Simulation summary

Al (#225), bismuth replacing aluminum at the 60-degree (1/2)⟨110⟩ dislocation, Burgers vector 1/2⟨110⟩, line along ⟨110⟩, glide plane (111), one defect per 8.5 Å of line | DFT-PBEsol | d_NN(Bi) at the dislocation core: 2.91 angstrom | Löwdin atomic charge of Bi at the dislocation core: 0.31 e | distance from the dislocation core center to the most stable site: 1.4 angstrom | excess Voronoi volume of its most stable site in the clean dislocation core: 7.1 %